## cubic SnK$_2$Cl$_6$ (Fm-3m, #225), (001)-plane biaxial strain: +2.25%, cell clamped out of plane
DFT-PBE results
mean nearest-neighbor separation: 2.736 Å
shortest Cl–X distance (X in the first shell): 2.466 Å
distance from Cl to its farthest first-shell neighbor: 2.475 Å

## SnPdCu$_2$ (P2$_1$/m, #11), (001) plane strained biaxially by -0.5%
DFT-r2SCAN results
a: 4.775 Å
cell length b: 4.428 Å
lattice parameter c: 5.569 Å
theoretical density: 9.936 g cm⁻³
mean nearest-neighbor separation: 2.620 Å
shortest Pd–X distance (X in the first shell): 2.704 Å

## MoWO$_6$ (Pmm2, #25)
DFT-PBEsol results
distance from O to its farthest first-shell neighbor: 1.900 Å

## Sn$_2$Ru$_3$Mn$_3$ (P4mm, #99), in the Mn$_3$Co$_3$Sn$_2$ lattice
DFT-PBE results
net magnetization: 0.93 μB/atom

## Zn$_2$SSe (P3m1, #156), (0001) plane strained biaxially by +3%
rVV10 results
E(ε) − E(0): 15.22 meV/atom
average in-plane stress (tensile positive): 3.575 GPa

## Nb$_2$Fe$_2$Zn$_2$O$_9$ (Cc, #9)
PBE+U results
highest spin magnetic moment among all atomic sites: 3.740 μB

## PdFe2Pt4Ni5 (Pmm2)
MACE-MPA-0 (machine-learned potential) results
incompressibility: 210 GPa

## CuPt-ordered AlGaAs$_2$ (R3m, #160)
GLLB-SC results
calculated min. direct gap: 1.554 eV

## HfCr$_2$CN$_2$ (P3m1, #156)
DFT-PBEsol results
net magnetization: 0.74 μB/atom

## Ge3Si3N8 (P-6)
DFT-PBEsol results
average electron effective mass: 0.36 m₀

## AlB3N4 (Pmm2), at 1 GPa
DFT (LDA) results
V/N: 9.7 A^3/atom

## Ti$_2$SiGe (Pmmm, #47)
DFT-PBE results
V/N: 15.5 A^3/atom

## YI$_3$ (P-31m, #162)
DFT-PBE results
calculated electronic band gap: 2.59 eV

## Ge$_2$HfTiO$_8$ (Immm, #71)
DFT-PBE results
calculated min. direct gap: 1.402 eV

## In$_6$ZnGeN$_8$ (P3m1, #156)
HSEsol results
calculated min. direct gap: 0.560 eV

## Nb, (001) plane strained biaxially by +2%
MEAM (force field) results
E(ε) − E(0): 9.864 meV/atom
average in-plane stress (tensile positive): 4.308 GPa

## TiSrO$_3$ (R3m, #160), in the BaTiO$_3$ lattice
DFT-HSE06 results
calculated min. direct gap: 4.503 eV
observed: unstrained TiSrO3 (cubic perovskite): smallest direct gap 3.75 eV (Γ-Γ)

## Co$_3$Ir$_3$MoNb (Pm, #6)
DFT-r2SCAN results
density of states within about 0.2 eV of the Fermi energy: 0.544 states/eV per atom
spin polarisation near the Fermi level: 5.35 %
highest spin magnetic moment among all atomic sites: 1.448 μB

## GaSbSeTe$_2$, 2D sheet
DFT-r2SCAN results
remark: doubtful
E$_{vac}$ − E$_{VBM}$: 4.80 eV

## Hg$_3$Cd$_2$S$_3$Se$_2$ (R3m, #160)
Stillinger-Weber (force field) results
elastic constant C$_{44}$: 24.80 GPa
Voigt-Reuss-Hill Poisson ratio ν$_{VRH}$: 0.299
aggregate compressional wave velocity V$_P$: 3.743 km/s
transverse sound velocity v$_t$ of the polycrystalline aggregate: 2.003 km/s
Debye temperature from elastic constants: 224.4 K

## Ti$_2$ZrBa$_3$O$_9$ (Pmm2, #25), under 16 GPa pressure
DFT-r2SCAN results
a: 3.977 Å
cell length b: 11.83 Å
lattice parameter c: 3.990 Å
theoretical density: 6.569 g cm⁻³
mean nearest-neighbor separation: 2.102 Å
shortest Zr–X distance (X in the first shell): 1.989 Å

## Ta$_2$O$_5$ (Cmmm, #65), uniaxial strain ∥ [010]: +1%
CHGNet 0.3.0 (machine-learned potential) results
remark: without LO-TO splitting
maximum zone-center phonon frequency (no LO-TO splitting): 817 cm-1

## Al$_4$PN$_2$Sb (Pmm2, #25)
DFT-PBEsol results
calculated electronic band gap: 0.00 eV

## Ag2Mg2CO (R3m)
PBEsol+D3(BJ) results
density of states within about 0.2 eV of the Fermi energy: 0.236 states/eV per atom